First-principles data

amorphous mixed oxide of indium, gallium and zinc in the atomic proportions 1:4:1, Ga atom (bonded to 5 O; 3.74 Å from the defect) at an O vacancy (charge 0; the missing O was bonded to 1 In, 1 Ga and 1 Zn; nearest metals Ga at 1.5 Å, In at 1.6 Å, Zn at 2.2 Å, Ga at 3.3 Å and Ga at 3.6 Å) by LAK on r2SCAN geometries (remark: such values missed their lab check; a learned potential made the glass) => ⁷¹Ga C_Q -9.7 MHz